Computed values

With DD-PBE0 on HSE06 geometries, we obtain for a vacancy–fluorine defect pair (Vac_{O}–F_{O}) in zircon-type ZrSiO4 (charge -2, spin 1/2, about Cs symmetry, nucleus: O with 1 Si at 1.62 Å and 2 Zr at 2.13 to 2.26 Å, 3.88 Å from the atom with the most spin, mean of 2 alike) a ¹⁷O isotropic hyperfine coupling constant of -9.16 MHz, an anisotropic ¹⁷O hyperfine coupling constant b (A∥ = a + 2b) of -1.34 MHz and a spin density integrated over the atom's Voronoi cell of 0.020 electrons.

Calculations on iridium in an interstitial position in baddeleyite-type hafnium oxide (charge +2, spin 1/2, about Ci symmetry, nucleus: Ir with 4 O at 2.01 to 2.03 Å and 2 Hf at 2.58 Å, part of the defect and with the most spin) with HSE06 (remark: transition-metal guests' couplings missed their lab check; much of the isotropic part may be the PAW potential's error; the PAW potential made test molecules' isotropic parts too large; the orbital term is left out, and may be large; the isotropic part lacks core polarization; in a test radical the isotropic part was over 25% off the all-electron value) yield a ¹⁹³Ir A-tensor principal component of least magnitude of 283 MHz, an iridium-193 hyperfine tensor eigenvalue with the second-largest absolute value of 300 MHz and a ¹⁹³Ir A-tensor principal component of greatest magnitude of 332 MHz.

With RPBE//r2SCAN+rVV10, we obtain for the (0001) face of α-quartz (SiO2), originally adsorbate-free and capped by Si-O-Si bridges, with 3.5 × 10¹⁴ O atoms/cm² each replaced by 2 F (1.44 nm² surface cell) (remark: a rebuilt layer, which a real surface needn't reach) a vacuum potential energy step change from the unmodified surface, relative to the deep-slab potential of 0.50 eV.

With rev-vdW-DF2, we obtain for vanadium on Mo's site beside O on Se's site in free-standing monolayer 2H-MoSe2 (remark: not checked against measurements) a formation energy when neutral (from bcc V, O2 gas, bcc Mo and solid Se) of -1.62 eV.

With DD-r2SCAN, we obtain for Fe on Hf's site in HfSiO4 (I41/amd) (in its lowest form at each charge) (remark: the spin is unsure; not checked against measurements) a relaxation volume ΔV_rel of the 0 charge state of -2.2 Å^3.

Calculations on a Ga atom (bonded to 4 O; 2.28 Å from the defect) at an O vacancy (charge +2; the missing O was bonded to 1 In, 2 Ga and 1 Zn; nearest metals Zn at 2.2 Å, Ga at 2.3 Å, Ga at 2.3 Å, In at 2.5 Å and Ga at 3.3 Å) in amorphous In-Ga-Zn-O (In:Ga:Zn = 2:3:1) with r2SCAN (remark: such values missed their lab check; a learned potential made the glass; includes a lasting rearrangement of the glass) yield a NQCC C_Q for Ga-71 of -16.7 MHz and a η (EFG) of 0.10.

Calculations on the reaction OH* + H2O2 → OOH* + H2O (surface group's replacement) on OH-terminated β-Ga2O3(010) with 5.8 terminal OH/nm² plus 5.8 bridging OH/nm² (1.37 nm² surface cell) with r2SCAN+rVV10 (remark: not checked against measurements; the path ends above the lowest product, and the step's own rise may be far lower) yield an overall barrier height, largest energy difference between any state and a later, higher one, counting desorption of 1.44 eV.

With RPBE//rev-vdW-DF2, we obtain for the reaction H2O2* → 2 OH* on Ir(111) precovered with 1.9 hfac per nm² (1.61 nm² cell, hfac: hexafluoroacetylacetonate) (remark: the layer rearranges into a higher form than its reference, and a lower one may exist; the saddle has no imaginary mode on a rigid slab; the saddle is mainly another motion than the bond's breaking) an Ea,rev (from separately adsorbed products) of 1.98 eV.

Calculations on the reaction Ru(CO)4(g) + Al(CH3)3(g) → RuAl(s) + 3/2 C2H6(g) + 4 CO(g) with ωB97M-V with measured sublimation enthalpies and rev-vdW-DF2's formation energy of the solid (remark: this method missed its lab check) yield a ΔH(298 K) of reaction of -1.77 eV.

With HSE06 (relaxed in HSE06), we obtain for an O vacancy holding one H in amorphous In-Sn oxide (In:Sn = 9:1) (Fermi level at the conduction band minimum, against ½O2 and ½H2) (remark: a learned potential made the glass; not checked against measurements; some of its traps are shallow in r2SCAN, and may ionise in a larger cell) a standard deviation of the defect formation energy across sites (q = +1) of 0.52 eV.

Calculations on tetragonal (P42/nmc) ZrO2:Pr with Pr at a cation-site fraction of 18.8% and compensating V_O at an O-site fraction of 4.69% (stress-free, Zr26Pr6O61 SQS supercell, one configuration) with HSE06 (remark: not checked against measurements; the tetragonal cell is distorted, and is tetragonal only on average; nearer to cubic than to tetragonal) yield an ε∞ (mean) of 4.56.

Calculations on interstitial Si near the interface of SiO2 on Si(001) (model 3) (depth 5.4 Å in Si (interface 1), bonded to 4 Si in charge state +2 and to 4 Si in charge state -1) with HSE06 (remark: one site in one model; the defect moves or rebonds away from this site; its depth differs with its charge; this method missed its lab check) yield an Et − Ev (+2/0), Si of 0.53 eV, a CTL (+2/0) depth below the Si CBM of 0.60 eV, a Fermi level above the amorphous SiO2 VBM at which charge states +2 and 0 have equal formation energy of 3.94 eV and an EC − Et (+2/0, a-SiO2) of 3.53 eV.

With r2SCAN+rVV10 on r2SCAN geometries, we obtain for an In atom inserted into amorphous Ga2O3 (defect charge +1, EF at mid-gap, mean over cells (lowest-energy site in each)) (remark: not checked against measurements; a learned potential made the glass; charge or spin leaves the guest in some cells) an E_sol (ref. bulk In) of -1.51 eV and a solution energy relative to a free indium atom of -4.15 eV.

Calculations on an N dangling bond (backed by two Ga and one Al) with Se in place of the N near the interface of Si3N4 on the polar faces of Al0.25Ga0.75N (1.1 Å into the Al0.25Ga0.75N from interface 2, the N face, (000-1), of Al0.25Ga0.75N against Si3N4) with r2SCAN (remark: one site in one model; one charge is only metastable; includes a wider rearrangement of the stack; the carrier is trapped on other atoms nearby; the same calculation in HSE06 missed its lab check) yield an energy of the 0/-1 transition level relative to the valence-band edge of Al0.25Ga0.75N of 3.82 eV and an energy of the 0/-2 transition level relative to the valence-band edge of Al0.25Ga0.75N of 3.47 eV.

With r2SCAN, we obtain for O_i in a-In2O3 (site whose q = 0 relaxed structure is a peroxide, In–O distances 2.16 and 2.22 Å to one O and 2.11, 2.33 and 2.53 Å to its partner) (remark: a learned potential made the glass; not checked against measurements, and a related check on crystals missed; a single hole may be bound too weakly; one site in one model) a trap depth Ec − Et (0/-1) of 0.52 eV, a trap depth Ec − Et (-1/-2) of 0.67 eV, an acceptor ionization energy (0/-1) of 0.56 eV and a trap level Et − Ev (-1/-2) of 0.41 eV.

Calculations on a Ga atom (in C2H6Ga; bonded to 2 C, and to 2 Cl of the surface) of reacted GaMe3 (split into C2H6ClGa (with Cl from the slab, on Cl) and CH3 (on Ge)) on chlorine-passivated Si0.5Ge0.5(100)-2×1 surface (one Cl on each dimer atom) (coverage 0.82 × 10¹⁴ cm⁻²) with HSE06 ΔSCF on r2SCAN+rVV10 geometries (remark: not checked against measurements; one random arrangement of the alloy; other products may be lower) yield a Ga 2p3/2 CLS (ref. Ga bound to 3 C in GaMe3 gas) of -0.11 eV.